First-principles data

With r2SCAN+rVV10//rev-vdW-DF2, we obtain for the reaction Al(N(CH3)2)3* → Al(N(CH3)2)2* + N(CH3)2* on Al-terminated D023-ZrAl3(110) (remark: this method puts whole depositions too far uphill) an energy of reaction with all species adsorbed separately of -0.74 eV.

Calculations on acac loss from adsorbed Rh(acac)(CO)2, giving Rh(CO)2* and acac*, over Rh(211) at a precoverage of 5.6 CH3 per nm² (1.78 nm² cell, acac: acetylacetonate) with rev-vdW-DF2 (remark: this method missed its lab check on clean surfaces' barriers) yield a transition-state energy relative to the adsorbed reactant of 0.34 eV, a TS energy vs. gas-phase reactant of -2.01 eV and a change in transition-state energy from the clean surface, with both energies relative to the gas of 1.79 eV.